Computed values

Task: estimate the SevenNet-0 (machine-learned potential) result for KLiZnTe2 in C2/m.
Answer: polycrystalline shear modulus in the Voigt-Reuss-Hill approximation 7.26 GPa, polycrystalline Young's modulus (Hill) 19.41 GPa, Poisson's ratio νH in the Hill approximation 0.337, vL (polycrystal) 2.724 km s⁻¹, aggregate shear-wave velocity VS 1.350 km s⁻¹ and elastic Debye temperature θD 144.3 K